First-principles data

With optB88-vdW on rev-vdW-DF2 geometries, we obtain for an ordered monolayer of the carboxylic acid C13H26O2 (R-COOH → RCOO* + H*, R = dodecyl, H* on a surface anion) on bare α-Al2O3(0001) slab (2.56 molecules per nm², 1 per cell) (remark: not checked against measurements) a per-molecule reaction energy ΔEr (from the uncoated surface and gaseous reactant, ΔEr < 0 favorable) of -3.52 eV.
Calculations on an O atom (bonded to 3 In and 1 Zn; 3.36 Å from the defect) at interstitial H (charge -1; as a hydroxyl; nearest metals In at 2.6 Å, Ga at 2.7 Å, In at 2.7 Å, In at 3.1 Å and Zn at 3.2 Å) in a-InGaZnO (In:Ga:Zn = 10:1:1) with r²SCAN (remark: such values missed their lab check; a learned potential made the glass; metals trap two of the electrons, and in HSE06 such forms are almost never as stable as charge +1; includes a lasting rearrangement of the glass) yield a ¹⁷O NMR quadrupolar coupling parameter C_Q of 2.66 MHz and an electric field gradient asymmetry parameter of 0.76.
With HSE06 on r²SCAN geometries, we obtain for interstitial Mg in densified vitreous SiO2 (charge 0, mean over cells' lowest sites) (remark: not checked against measurements; the glass is a bond-switching model) a solution energy (atomic Mg reference) of -0.94 eV.
With RPBE//rev-vdW-DF2, we obtain for L12 Pt3Zn (remark: not checked against measurements) an E_f of -0.32 eV/atom.